DFT results

3R-WS₂, nanosheet, 3-layer stack / DFT (LDA) / theoretical minimum direct band gap: 1.744 eV; vs experimental value: bulk WS2 (3R, R3m): smallest direct gap = 2.06 eV (77 K, A exciton transition energy, exciton binding not added)
InGaAl2N4 (C2/m), (010) surface, 7.5 Å film / hybrid DFT (HSE06) / theoretical minimum direct band gap: 0.567 eV
CsHgTlCl₆ (P312, trigonal), (112̄0) face, 13.7 Å slab / r2SCAN+rVV10 / theoretical minimum direct band gap: 2.799 eV
YAgS₂ (C2/m, monoclinic), (001) face, 12.2 Å slab / DFT (r2SCAN) / theoretical minimum direct band gap: 1.396 eV
AgBiF4 (I41md) / HISS+SOC / theoretical minimum direct band gap: 4.672 eV / hole effective mass (harmonic mean over directions): 1.722 m_e
AcAt₃ (P6₃/m, hexagonal), (0001) face, 9.8 Å slab / sX-LDA / theoretical minimum direct band gap: 3.312 eV
In2GaAlSe6 (C2/c), (001) surface, 7.9 Å film / HISS / theoretical minimum direct band gap: 2.677 eV
CaYAgS₃ (P2₁/m, monoclinic) / r2SCAN+SOC / theoretical minimum direct band gap: 1.442 eV
HfZr₃S₈ (R3̄m, rhombohedral), nanosheet, 3-layer stack / HSE12 / theoretical minimum direct band gap: 2.104 eV
PbSe₂ (Pa3̄, cubic), (110) face, 10.1 Å slab / DFT (PBEsol) / theoretical minimum direct band gap: 0.940 eV
CdHgS₂ (I4̄2d, tetragonal), (110) face, 6.2 Å slab / hybrid DFT (HSE06) / theoretical minimum direct band gap: 2.184 eV
ZrSnSe4 (P21/m), sheet, 1 layer / TASK / theoretical minimum direct band gap: 1.743 eV
SnZnO2 (P-1), (001) surface, 13.3 Å film / HLE16 / theoretical minimum direct band gap: 2.603 eV
AgZnAsO₄ (I4̄, tetragonal), (100) face, 5.0 Å slab / r2SCAN+rVV10 / theoretical minimum direct band gap: 2.734 eV
CaPSe₃ (P2₁/c, monoclinic), (100) face, 11.3 Å slab / hybrid DFT (HSE06) / theoretical minimum direct band gap: 3.024 eV
PtS2Cl2 (C2/m), sheet, 2 layers / rVV10 / theoretical minimum direct band gap: 0.825 eV